Calculated properties

r2SCAN run on Ga5La3O12 in Ia-3d, #230, T = 300 K finished: four phonon percent of heat carrying phonons scattering = 3, tunnelling percent of conductivity = 11
r2SCAN with HSE06 band edges run on rutile SnO2, Nb on the Sn site (Nb(Sn)), in the growth regime where the defect forms most readily (remark: further charges may be stable) finished: formation energy with Fermi level at valence band top (charge +1) = -2.63 eV, formation energy with Fermi level at valence band top (charge 0) = 0.17 eV
r2SCAN run on NpLi2NaS4 in I-4m2, #119 finished: computed band gap with spin-orbit coupling = 0.72 eV
r2SCAN + SOC run on NiNbTe5 in Cmcm, #63 (remark: The undoped crystal's own electrons and holes change the coefficient by 10 μV/K or more up to 10²¹ per cm³ at 300 K, up to 10²¹ at 600 K and up to 10²¹ at 900 K, and the second set's often at heavier doping and lower temperature too. Those values, of which some even have their sign reversed, hang on the overlap, and on giving electrons and holes the same relaxation time. r2SCAN can close a real gap. HSE06 gives these bands no gap) finished: undoped Seebeck coefficient (a, 900 K) = 7 μV/K, undoped Seebeck coefficient (b, 300 K) = 16 μV/K
G₀W₀@r2SCAN run on PbCuAsS3 in Pmn21, on the r2SCAN structure finished: computed least direct gap = 1.78 eV [experiment: band gap 1.33 eV (295 K)]
r2SCAN + SOC run on In4CdSb4Se in R3m, #160 (remark: The undoped crystal's own electrons and holes change the coefficient by 10 μV/K or more up to 10¹⁸ per cm³ at 300 K, up to 10¹⁹ at 600 K and up to 10²⁰ at 900 K, and the second set's often at heavier doping and lower temperature too. Those values, of which some even have their sign reversed, hang on the gap, and on giving electrons and holes the same relaxation time. r2SCAN can close a real gap. HSE06 gives these bands a gap of 0.09 eV) finished: undoped conductivity over relaxation time (c, 300 K) = 0.22 ×10¹⁸ per Ω m s, undoped conductivity over relaxation time (c, 600 K) = 0.68 ×10¹⁸ per Ω m s, undoped conductivity over relaxation time (c, 900 K) = 1.3 ×10¹⁸ per Ω m s
r2SCAN run on IrCaAs in I4_1md, #109 finished: quadrupole coupling size (Ir) = 402 MHz, highest NQR line (Ir) = 222 MHz
r2SCAN run on Ga2PtIrNi2Ti2 in Pm, #6 finished: magnetisation = 0.011 T, spin polarisation at Fermi level = -2 %
r2SCAN+U run on Rb2CaEuBi2 in P-4m2 finished: Neel temperature = 15 K, Curie Weiss temperature = -34 K
HSE06 + SOC run on CuAg2SbS4 in I-42m, #121 finished: undoped conductivity over relaxation time (600 K) = 0.0057 ×10¹⁸ per Ω m s, undoped conductivity over relaxation time (900 K) = 0.097 ×10¹⁸ per Ω m s
r2SCAN run on AuZnGa2 in P21/m finished: field gradient Vzz (Au) = 6.68 ×10²¹ V/m², field gradient's asymmetry (Au) = 0.41, quadrupole coupling size (Au) = 88.4 MHz, highest NQR line (Au) = 45.4 MHz
r2SCAN + SOC run on SnCoTi10Sb4 in I422, #97 finished: magnetic anisotropy constant = -0.15 MJ/m³, magnetic anisotropy energy = -0.27 meV per magnetic atom
r2SCAN+rVV10 with HSE06 band edges run on HfS2 in R-3m, Gd on Hf's site, in the growth that favours it most finished: formation energy with Fermi level at valence band top (charge -1) = 2.15 eV
r2SCAN+rVV10 run on radium(100)/silica(100) (I-42d) finished: interface dipole = -0.87 eV
r2SCAN run on OsRu2Ba3O9 in R-3m, #166, 189Os Mössbauer resonance finished: quadrupole coupling (Os) = -1.73 mm/s, field gradient Vzz (Os) = -2.42 ×10²¹ V/m², field gradient's asymmetry (Os) = 0.00
r2SCAN run on amorphous Si4O5N2, C on N's site, mean over sites (remark: the same calculation in HSE06 failed its lab check in oxides; a learned potential made the glass) finished: transition level above valence band (+2/+1) = -0.73 eV, transition level above valence band (+1/0) = 0.03 eV, transition level above valence band (0/-1) = 1.99 eV, transition level above valence band (+2/0) = -0.35 eV
r2SCAN+U run on FeCo2O4 in P4_122, #91 finished: other spins edge below the valence band top = 0.55 eV, other spins edge above the conduction band bottom = 0.32 eV
r2SCAN run on Au2Pd8Ni in P-1, #2 finished: field gradient Vzz (Au) = -2.48 ×10²¹ V/m², field gradient's asymmetry (Au) = 0.94
r2SCAN + SOC run on LiRuCl2F4 in P-421m finished: orbital moments (spins along c, Ru) = -0.012 μB, orbital moments (spins along [1 −1 0], Ru) = -0.006 μB, orbital moments (spins along [1 −1 0], Cl) = 0.010 μB
r2SCAN with HSE06 band edges run on CuYOSe in P4/nmm, #129, vanadium on the Cu site finished: transition level above valence band (+2/+1) = 0.73 eV, transition level below conduction band (+2/+1) = 1.70 eV
HSE06 run on Ba2Si in Pnma, #62, Al on the Si site (Al(Si)) finished: transition level above valence band (0/-1) = 0.25 eV, transition level below conduction band (0/-1) = 0.05 eV
r2SCAN with HSE06 band edges run on VSr2N3 in C2/c, #15, Mo on the vanadium site (Mo(V)), in the growth regime where the defect forms most readily (remark: further charges may be stable) finished: formation energy with Fermi level at valence band top (charge 0) = 0.58 eV
r2SCAN+rVV10 with HSE06 band edges run on Im-3 IrAs3(110) on Pnma SnS(100) (remark: this method missed its lab check) finished: conduction offset (film less substrate) = 0.63 eV
r2SCAN + SOC run on Zn2Rh4FeSi in P4/mmm, #123 finished: magnetic anisotropy constant = -0.089 MJ/m³, magnetic anisotropy energy = -0.058 meV per magnetic atom
r2SCAN+rVV10 and r2SCAN run on Bi2OS2 in P4/nmm, #129 finished: electron polaron mass = 0.31 m_e
r2SCAN run on ordered Hf0.5Ti1.5Mn in P4/mmm, #123 finished: mean spins by Hirshfeld partitioning (Mn) = 2.55 μB
r2SCAN run on SbTe3O8 in Ia-3, #206 finished: magnetic moment = 0.00 μB/atom
r2SCAN run on CrHgO4 in Cmcm, #63 finished: electron polaron mass = 4.5 m_e
r2SCAN+U shifted to the HSE06 gap run on delafossite CrAgO2 in R-3m, #166 finished: computed onset above band gap = 0.63 eV
HSE06 run on a-SiN1.333, Os on the Si site (Os(Si)), mean value for the sites sampled (remark: this method missed its lab check in oxides; a learned potential made the glass) finished: vertical level above valence band (charge +2 to +1) = 0.61 eV, vertical level below conduction band (charge +2 to +1) = 3.62 eV, vertical level above valence band (charge +1 to 0) = 1.66 eV, vertical level below conduction band (charge +1 to 0) = 2.55 eV, vertical level above valence band (charge 0 to +1) = 0.28 eV, vertical level below conduction band (charge 0 to +1) = 3.93 eV
r2SCAN+rVV10 run on lanthanum(111) on top of Hf-terminated aluminium diboride-type hafnium diboride (0001) (remark: the work of adhesion missed its lab check) finished: spacing = 3.02 Å
HSE06 + SOC run on TlAu3Rb2 in Pmma, #51 finished: undoped Seebeck coefficient (c, 300 K) = -9 μV/K